Calculated properties

When inverse perovskite Ca₃TlN is calculated with r2SCAN meta-GGA, the attenuation length at a wavelength of 30.4 nm from time-dependent DFT is 16.9 nm, the attenuation length at a wavelength of 58.4 nm from time-dependent DFT is 37.6 nm, the TDDFT reflectance at 30.4 nm is 1.38 % and the TDDFT reflectance at 58.4 nm is 0.50 %.
We ran r²SCAN+rVV10 on orthorhombic ScInTe₃ (Cmc2₁, No. 36) and found that its frequency of the lowest Γ-point optical mode is 33 cm⁻¹, its maximum zone-center phonon frequency with LO-TO splitting is 241 cm⁻¹ and its average frequency of the IR-active modes is 145 cm⁻¹.
We ran r2SCAN meta-GGA on monoclinic K₄Fe₂O₅ (P2₁/c, No. 14) and found that its formation energy per atom is -1.64 eV per atom.
When YMoO3 (Pnma) is calculated with r²SCAN+U+rVV10, the frequency of the lowest-lying optical mode is 66 cm⁻¹.